{"compound": "PdAlPaO6", "space_group": "P312", "method": "r2SCAN shifted to the HSE06 gap", "absorption threshold for vertical transitions at α = 1 μm⁻¹ [eV]": 3.44, "calculated absorption edge offset above E_g [eV]": 0.08, "absorption threshold for vertical transitions at α = 10 μm⁻¹ [eV]": 3.77, "direct absorption coefficient at 589 nm [per μm]": 0.00, "theoretical maximum power conversion efficiency of a 0.5 μm thick solar cell from direct absorption [%]": 1.5}
{"compound": "ZrMnAl2", "space_group": "Cmcm", "method": "r²SCAN", "saturation magnetic polarisation J_s [T]": 0.49, "degree of spin polarisation at the Fermi energy [%]": -9}
{"compound": "SrHf4N6", "space_group": "Cmcm", "method": "r²SCAN", "Hf 5d orbital occupancy per atom": 2.0, "band center ε_5d − E_VBM of occupied Hf states [eV]": -3.13, "N 2p orbital occupancy per atom": 4.2, "band center ε_2p − E_VBM of occupied N states [eV]": -2.50}
{"compound": "Ag2AuZn", "space_group": "P4/mmm", "method": "r²SCAN", "real permittivity ε′ at 633 nm": -15, "Im(ε) at 633 nm": 6.2}